Computed values

Formula; Method; Remark; Thermochemical threshold at 0 K [eV]
the gas-phase dissociative electron attachment e⁻ + SiHCl2 → SiCl2⁻ + H; r2SCAN-D4//ωB97X-D3(BJ); not checked against measurements; 0.87
dissociative ionization of gas-phase TaCl₂Br by electron impact to give TaClBr⁺ + Cl + 2e⁻; r2SCAN-D4//ωB97X-D3(BJ); "not checked against measurements; a ground state's spin is unsure"; 12.41
reaction SiCl₃(NiPr₂)(g) + e⁻ → SiCl₂(NiPr₂)⁺(g) + Cl⁻(g) + e⁻; PBE0-D3(BJ)//ωB97X-D3(BJ); not checked against measurements; 7.57
the gas-phase ion-pair formation e⁻ + SnH3(SH) → SnH2(SH)⁺ + H⁻ + e⁻; PBE0-D3(BJ)//ωB97X-D3(BJ); not checked against measurements; 9.69
the gas-phase dissociative ionization e⁻ + MoO2Br2 → MoO2Br + Br⁺ + 2 e⁻; ωB97M-V//ωB97X-D3(BJ); not checked against measurements; 15.10
gas-phase dissociative electron attachment e⁻ + Te(NH2)(NEtMe) → Te(NEtMe) + NH2⁻; B2GP-PLYP-D3(BJ)//ωB97X-D3(BJ); not checked against measurements; 1.49
gas-phase dissociative electron attachment e⁻ + GeH2(iPr) → GeH(iPr)⁻ + H; ωB97M-V//ωB97X-D3(BJ); not checked against measurements; 1.50
the gas-phase dissociative electron attachment e⁻ + SnMeI2 → SnI2⁻ + CH3; ωB97M-V//ωB97X-D3(BJ); not checked against measurements; -0.80
the gas-phase dissociative ionization e⁻ + In(CH2SiMe3)Cl2 → In(CH2SiMe3)Cl⁺ + Cl + 2 e⁻; B2GP-PLYP-D3(BJ)//ωB97X-D3(BJ); not checked against measurements; 10.47
gas-phase dissociative ionization e⁻ + Mo(NtBu)2F2 → Mo(NtBu)F2⁺ + NtBu + 2 e⁻; r2SCAN-D4//ωB97X-D3(BJ); "not checked against measurements; the double hybrid and the other functionals disagree"; 12.25
dissociative attachment of an electron to an isolated B(CF₃) molecule yielding CF₃⁻ and atomic B; ωB97M-V//ωB97X-D3(BJ); not checked against measurements; 1.62
reaction IrOBr₂(g) + e⁻ → IrOBr⁺(g) + Br⁻(g) + e⁻; PBE0-D3(BJ)//ωB97X-D3(BJ); not checked against measurements; 9.21